* Cu (No. 225), Mg-S complex formed by replacing two Cu atoms with one Mg and one S, 2.63 Å pair in a 108-site cell, parent sites 2.53 Å apart, 4 host atoms common to both first shells: RPBE on rescaled r2SCAN geometries (remark: the same calculation in r2SCAN missed its lab check on indium's pairs in Cu and Ag) E_bind (> 0 attractive, < 0 repulsive) 0.182 eV
* single V atom on freestanding monolayer h-BN with one N vacancy: r2SCAN+rVV10 (remark: this method missed its lab check; a lower state that displaces an atom of the sheet isn't counted) E_ads at the most favorable site, referenced to the isolated atom, positive for binding 2.61 eV, relative energy of the deepest site (zero: V atom in its bulk) 2.30 eV, energy change from an adatom on the pristine sheet to the most stable site -1.94 eV
* single Ag atom on freestanding 1T-HfS2 monolayer with one S vacancy in the top S layer: r2SCAN+rVV10 (remark: this method missed its lab check) E_ads at the most favorable site, referenced to the isolated atom, positive for binding 3.26 eV, relative energy of the permeation transition state (reference: isolated atom) -0.06 eV, relative energy of the deepest site (zero: Ag atom in its bulk) -0.10 eV, transition-state energy of through-layer migration, bulk silver as reference 3.11 eV, energy change from an adatom on the pristine sheet to the most stable site -1.81 eV, energy at the top of the pass-through path measured from the adatom state on the pristine monolayer 1.40 eV
* single Zn adatom on a free-standing pristine 1T-ZrS2 monolayer: HSE06+rVV10 on r2SCAN+rVV10 geometries (remark: the same calculation in r2SCAN+rVV10 missed its lab check; may not be converged) E_ads at the most favorable site, referenced to the isolated atom, positive for binding 0.07 eV, relative energy of the permeation transition state (reference: isolated atom) 2.63 eV
* one Ni atom on free-standing graphene with a single C vacancy, at 2% biaxial tension: HSE06+rVV10 on r2SCAN+rVV10 geometries (remark: the same calculation in r2SCAN+rVV10 missed its lab check) E_ads at the most favorable site, referenced to the isolated atom, positive for binding 6.37 eV, relative energy of the permeation transition state (reference: isolated atom) -4.65 eV, energy change from an adatom on the pristine sheet to the most stable site -5.58 eV, energy at the top of the pass-through path measured from the adatom state on the pristine monolayer -3.87 eV
* single Cs adatom on suspended graphene containing a triple vacancy: rev-vdW-DF2 on r2SCAN+rVV10 geometries (remark: the same calculation in r2SCAN+rVV10 missed its lab check) E_ads at the most favorable site, referenced to the isolated atom, positive for binding 2.72 eV, relative energy of the permeation transition state (reference: isolated atom) 3.06 eV, energy change from an adatom on the pristine sheet to the most stable site -1.19 eV, energy at the top of the pass-through path measured from the adatom state on the pristine monolayer 4.59 eV
* one V atom on free-standing graphene with a single C vacancy whose 3 rim atoms are replaced by N: r2SCAN+rVV10 (remark: this method missed its lab check) E_ads at the most favorable site, referenced to the isolated atom, positive for binding 6.05 eV, relative energy of the permeation transition state (reference: isolated atom) -3.35 eV, relative energy of the deepest site (zero: V atom in its bulk) -1.14 eV, transition-state energy of through-layer migration, bulk vanadium as reference 1.56 eV, energy change from an adatom on the pristine sheet to the most stable site -4.97 eV, energy at the top of the pass-through path measured from the adatom state on the pristine monolayer -2.27 eV
* free-standing monolayer 1H-MoS2 with a 21.8°, Mo-Mo-bonded 5-7 tilt boundary and one adsorbed In atom: r2SCAN+rVV10 (remark: this method missed its lab check) E_ads at the most favorable site, referenced to the isolated atom, positive for binding 2.87 eV, relative energy of the permeation transition state (reference: isolated atom) 0.20 eV, relative energy of the deepest site (zero: In atom in its bulk) -0.23 eV, transition-state energy of through-layer migration, bulk indium as reference 2.84 eV, energy change from an adatom on the pristine sheet to the most stable site -1.47 eV, energy at the top of the pass-through path measured from the adatom state on the pristine monolayer 1.60 eV
* one Nb atom on free-standing graphene with a four-atom hole (one C and its three neighbours) whose 6 rim atoms each carry one H: r2SCAN+rVV10 (remark: this method missed its lab check; a lower state that displaces an atom of the sheet isn't counted) E_ads at the most favorable site, referenced to the isolated atom, positive for binding 2.99 eV, relative energy of the deepest site (zero: Nb atom in its bulk) 3.78 eV, energy change from an adatom on the pristine sheet to the most stable site -1.74 eV
* one Bi atom on free-standing pristine monolayer GaSe: r2SCAN+rVV10 (remark: this method missed its lab check) E_ads at the most favorable site, referenced to the isolated atom, positive for binding 0.23 eV, relative energy of the permeation transition state (reference: isolated atom) 2.30 eV, relative energy of the deepest site (zero: Bi atom in its bulk) 2.31 eV, transition-state energy of through-layer migration, bulk bismuth as reference 4.85 eV
* one Cl atom on free-standing monolayer h-BN with a divacancy: RPBE-D3(0) on r2SCAN+rVV10 geometries (remark: barely checked against measurements) adsorption energy E_ads at the most favourable site (referenced to the free atom, positive means bound) 3.76 eV, energy relative to ½ Cl2 (at its deepest site) -2.46 eV, energy relative to an adatom on the pristine sheet (at its deepest site) -3.15 eV
* single Mo atom on freestanding pristine monolayer 1H-NbS2: rev-vdW-DF2 (remark: the same calculation in r2SCAN+rVV10 missed its lab check) E_ads at the most favorable site, referenced to the isolated atom, positive for binding 5.71 eV, relative energy of the permeation transition state (reference: isolated atom) -3.46 eV, relative energy of the deepest site (zero: Mo atom in its bulk) 1.06 eV, transition-state energy of through-layer migration, bulk molybdenum as reference 3.30 eV